Within GLLB-SC, SnSi2Ge3 [Imm2] is found to have an orientationally averaged effective hole mass (harmonic average) of 0.113 m₀.

cubic O3SrTi (under biaxial strain of -4.5% in the (111) plane) was studied in r2SCAN meta-GGA, where its orientationally averaged effective hole mass (harmonic average) equals 1.132 m₀, its energy difference ΔE with respect to the unstrained lattice equals 64.59 meV/atom and its average in-plane stress (tensile positive) equals -20.41 GPa.

monoclinic ordered ZnS0.6Te0.4 [C2] (+2% [010] uniaxial strain) was studied in DFT (PBEsol), where its orientationally averaged effective hole mass (harmonic average) equals 0.296 m₀, its energy difference ΔE with respect to the unstrained lattice equals 1.452 meV/atom and its applied uniaxial stress (σ > 0 for tension) equals 1.066 GPa.

orthorhombic ordered SrHf0.5Ti0.5O3 [Amm2] (input structure: Amm2 (No. 38)) was studied in r2SCAN meta-GGA (remark: doubtful), where its orientationally averaged effective hole mass (harmonic average) equals 1.367 m₀.